Simulation summary

crystal  symmetry  method  electron effective mass [m_e]
VAsO₅  P4/nmm  vdW-DF2  1.42